## PbCGe2Si6 [Cm]
r²SCAN results
mixing enthalpy with respect to Imm2 CGeSi3 and Imm2 PbGeSi3: 75.73 meV/atom